Computed values

Q: What does DFT-r2SCAN give for DyCo5P3 (Pnma, no. 62)?
A: The nearest neighbours (Co–P) is 2.13 Å and the nearest neighbours (Dy–P) is 2.77 Å.

Q: What does DFT-r2SCAN give for Sc4RhPd2In (R-3m)?
A: The nearest neighbours (Sc–Rh) is 2.67 Å, the nearest neighbours (Sc–Pd) is 2.80 Å and the nearest neighbours (Sc–In) is 2.98 Å.

Q: What does DFT-r2SCAN give for PbTe5O11 (C2/c, no. 15)?
A: The nearest neighbours (Te–O) is 1.84 Å and the nearest neighbours (Pb–O) is 2.45 Å.

Task: estimate the r2SCAN+rVV10 result for LiCaPuCl6 (P-31c).
Answer: nearest neighbours (Li–Cl) 2.57 Å, nearest neighbours (Pu–Cl) 2.72 Å and nearest neighbours (Ca–Cl) 2.74 Å

Q: What does r2SCAN+U+rVV10 give for NiCl2·6H2O (C2/m)?
A: The nearest neighbours (O–H) is 0.97 Å, the nearest neighbours (Ni–O) is 2.06 Å and the nearest neighbours (H–Cl) is 2.12 Å.

Task: estimate the r2SCAN+rVV10 result for La2PSe (R-3m, no. 166).
Answer: nearest neighbours (La–P) 2.97 Å and nearest neighbours (La–Se) 3.10 Å

Task: estimate the DFT-r2SCAN result for V2FePd6 (Fmmm, no. 69).
Answer: nearest neighbours (V–Pd) 2.63 Å and nearest neighbours (Fe–Pd) 2.67 Å

Q: What does r2SCAN+rVV10 give for RbAg2PSe3S (Cm, no. 8)?
A: The nearest neighbours (P–S) is 2.05 Å, the nearest neighbours (P–Se) is 2.22 Å, the nearest neighbours (Ag–S) is 2.63 Å and the nearest neighbours (Rb–S) is 3.31 Å.

Task: estimate the DFT-r2SCAN result for Na4IrSbO6 (C2).
Answer: nearest neighbours (Sb–O) 2.03 Å, nearest neighbours (Ir–O) 2.10 Å and nearest neighbours (Na–O) 2.27 Å

Task: estimate the DFT-r2SCAN result for Zr4SnAsN2 (P-6m2, no. 187).
Answer: nearest neighbours (Zr–N) 2.30 Å, nearest neighbours (Zr–As) 2.72 Å and nearest neighbours (Zr–Sn) 3.07 Å

Q: What does DFT-r2SCAN give for BaPd4Sn12 (Im-3, no. 204)?
A: The nearest neighbours (Pd–Sn) is 2.69 Å and the nearest neighbours (Ba–Sn) is 3.64 Å.

Q: What does DFT-r2SCAN give for Ca8RhBi2 (C2/m, no. 12)?
A: The nearest neighbours (Ca–Rh) is 2.92 Å and the nearest neighbours (Ca–Bi) is 3.29 Å.

Q: What does r2SCAN+rVV10 give for K3Ce2HgS6 (C2/m, no. 12)?
A: The nearest neighbours (Hg–S) is 2.55 Å, the nearest neighbours (Ce–S) is 2.73 Å and the nearest neighbours (K–S) is 3.11 Å.

Q: What does DFT-r2SCAN give for Pt2O3F2 (P-1, no. 2)?
A: The nearest neighbours (Pt–O) is 1.93 Å and the nearest neighbours (Pt–F) is 2.01 Å.

Task: estimate the DFT-r2SCAN result for Mg3Pd3In (R-3m, no. 166).
Answer: nearest neighbours (Mg–Pd) 2.74 Å and nearest neighbours (Pd–In) 2.74 Å

Task: estimate the DFT-r2SCAN result for MgIn5Ga (P4/mmm).
Answer: nearest neighbours (In–Ga) 2.94 Å and nearest neighbours (Mg–In) 3.19 Å